Compound  Space group  Method  Remark  net magnetization [μB/atom]
BaZn2O3  Immm  r2SCAN+rVV10  -  0.00
orthorhombic W15Rh48Cu  Fmm2, no. 42  r²SCAN  -  0.00
Ti3Te2  I4/mmm  r²SCAN  -  0.00
rhombohedral Ca4S3  R-3m, no. 166  vdW-DF3-opt2  -  0.00
orthorhombic Cd4Se3S  Pmn21, no. 31  r²SCAN  -  0.00
monoclinic PbCd16Zn7Se16S8  Pm, no. 6  HSEsol  -  0.00
rhombohedral RbMn4Se8  R-3m, no. 166  r²SCAN  the magnetic order is undecided  1.00
monoclinic Ba2MnO3  C2/c, no. 15  r2SCAN+U  -  0.00